When nitrogen at the oxygen position complexed with aluminum at the magnesium position (N_O–Al_Mg) in rocksalt magnesia (charge +1, spin 1/2, about C2v symmetry, nucleus: Al with 5 O at 1.95 to 1.99 Å and 1 N at 1.98 Å, part of the defect, 1.98 Å from the atom with the most spin) is calculated with PBEsol on HSE06 geometries, the aluminum-27 nuclear quadrupole coupling eQV_zz/h is -5.83 MHz and the N↑ − N↓ in the atom's Voronoi cell is -0.004 electrons. We ran RPBE//r2SCAN+rVV10 on the reaction O-H* + Mg(EtCp)2 → O-Mg(EtCp)* + EtCpH (first ligand exchange) on SiO₂(101) (α-cristobalite, 4.9 single silanols/nm²) (calculated in a cell of 1.63 square nanometers) (remark: r2SCAN+rVV10 missed its lab check on barriers) and found that its highest minimum-to-saddle barrier is 0.58 eV, its transition-state energy relative to the separated reactants is 0.85 eV and its back-reaction barrier, largest climb from a minimum to a saddle point is 0.75 eV. We ran r2SCAN molecular dynamics on one impact of a neutral 50 eV Kr atom on clean (100) surface of silicon with buckled dimers in a p(2×2) arrangement (θ = 0° from the surface normal, impact parameter b = 1.79 Å (Si, top layer) and 0.84 Å (Si, depth 1.4 Å), T_slab = 0 K, depth = 0 at the topmost host atom, negative above) (remark: one trajectory, not a mean) and found that its projectile depth after 1.2 fs is -3.42 Å, its projectile depth after 7.3 fs is -2.77 Å, its projectile depth after 13.3 fs is -2.12 Å, its projectile depth after 19.5 fs is -1.47 Å, its projectile depth after 25.7 fs is -0.82 Å and its projectile depth after 32.3 fs is -0.18 Å. We ran r2SCAN-D4/SMD//B3LYP-D4 with no outer waters on the equilibrium [Ba(H₂O)₉]²⁺ + C₁₀H₁₂N₂O₈⁴⁻ ⇌ [Ba(C₁₀H₁₂N₂O₈)(H₂O)₂]²⁻ + 7 H₂O in aqueous solution (ligand, in any protonation state: ethylenediaminetetraacetate) (remark: the same calculation in ωB97M-V/SMD missed its lab check; the method's mean absolute error on like measurements is 10.1 log units) and found that its binding constant expressed as log10 K at 25 °C is 24.0. We ran DD-PBE0 on HSE06 geometries on Tc on Si's site in 4H-SiC in P63mc (4H polytype, charge +1, spin 1, on the quasi-cubic site of Si, about C3v symmetry, nucleus: Si with 4 C at 1.88 to 1.90 Å, 3.15 Å from the atom with the most spin, mean of 9 alike) and found that its N↑ − N↓ in the atom's Voronoi cell is 0.020 electrons. We ran TASK on r2SCAN+rVV10 geometries on 2H-MoS2 (P63/mmc) with N on 2.08% of the S sites (7.7×10²⁰ cm⁻³) (bulk layered crystal, periodic array of neutral dopants, at the undoped r2SCAN+rVV10 lattice, no spin-orbit coupling) (remark: the same calculation in HSE06 missed its lab check; the band edge that is followed isn't the host's outermost in this method) and found that its calculated doping-induced band gap change between the host-like band edges is -0.122 eV. We ran r2SCAN+rVV10//rev-vdW-DF2 on Zn(C₂H₅)₂ adsorbed on Ir(111) with a precoverage of 4.8 C₂H₅ nm⁻² (1.03 nm² of surface per periodic cell) (remark: the same calculation in rev-vdW-DF2 missed its lab check on clean surfaces; it may split as it lands; an adsorbed state may be short-lived) and found that its shift in adsorption energy vs. the clean surface (positive if weaker) is 1.57 eV. We ran HSE06 on r2SCAN geometries on an O atom (bonded to 1 In and 2 Ga; 2.38 Å from the defect) at interstitial H (charge +1; as a hydroxyl; nearest metals Ga at 2.3 Å, Ga at 2.4 Å, In at 2.8 Å, Ga at 3.0 Å and Ga at 3.0 Å) in a-In-Ga-O (cation ratio In:Ga = 1:2) (remark: such values missed their lab check; a learned potential made the glass) and found that its oxygen-17 quadrupolar coupling C_Q is 5.28 MHz. When an F atom (bonded to C; one of 6 alike) of intact adsorbed hexafluoroacetylacetone (enol) on amorphous HfO₂ surface at a coverage of 6.7 F atoms per nm² (at a coverage of 0.84/nm²) is calculated with r2SCAN ΔSCF on r2SCAN+rVV10 geometries (remark: its lab check passed, but had no case like this; one small patch, and a learned potential made the glass; the surface is metastable, as it has a lower form; a bond of the surface opens), the F 1s binding energy (referenced to the vacuum level of the adsorbate-free surface, calibrated to one measured line) is 693.58 eV. When the reaction CrCl3* → Cr vacancy + CrCl3(g) at a top Cr atom (originally bonded to 5 F) on five-coordinate site of CrF₃(01-12) (simulation cell with a 1.27 nm² cross-section parallel to the surface) is calculated with r2SCAN+rVV10 (remark: not checked against measurements; a state may be metastable; includes a rearrangement of the surface), the energy change on desorption of the etch product is 5.38 eV. We ran r2SCAN+rVV10 on rev-vdW-DF2 geometries on an ordered monolayer of the thiol C11H22S (R-SH → RS* + ½ H2, R = undec-10-enyl) on clean RuAl(110) surface (coverage 3.99 molecules nm⁻², 1 per surface cell) (remark: not checked against measurements; r2SCAN+rVV10's magnetism here may be an artefact) and found that its energy of reaction per attached molecule starting from the unfunctionalised substrate and the gas (negative if downhill) is -3.13 eV and its WF of the uncoated surface is 4.81 eV. We ran HSE06 on r2SCAN geometries on a Zn atom (bonded to 4 O; to 5 O without the defect; 2.41 Å from the defect) at an O vacancy holding one H (charge +1; as H on metal; the missing O was bonded to 1 In and 2 Zn; nearest metals Zn at 1.9 Å, In at 1.9 Å, Zn at 2.4 Å, In at 3.4 Å and In at 3.5 Å) in a-In-Zn-O (cation ratio In:Zn = 2:1) (remark: such values missed their lab check; a learned potential made the glass; the sign means little, as η is near 1) and found that its C_Q(⁶⁷Zn) is -25.7 MHz.